{"compound": "amorphous HfO2 surface at a coverage of 6.7 OH per nm²", "system": "surface O atom (bonded to 2 H and Hf; donating an H bond to Cl, donating an H bond to O; 1.2 Å below the adsorbate-free surface's top heavy atom) beside intact adsorbed GaCl3, surface coverage 0.84 nm⁻²", "method": "r²SCAN on r²SCAN+rVV10 geometries", "remark": "one small patch, and a learned potential made the glass; a bond of the surface opens", "Bader atomic charge q(O) in the electronic ground state [e]": -1.36, "atoms-in-molecules (AIM) charge on O with the core vacancy present and its charge counted [e]": -0.84}